Calculations on tetragonal BiMg2K2Sb2 in P4/nmm, tetragonal with r2SCAN yield an atomic volume of 33.6 Å^3/atom.
Calculations on BaSbH in P4/nmm with r2SCAN+rVV10 yield an atomic volume of 29.0 Å^3/atom.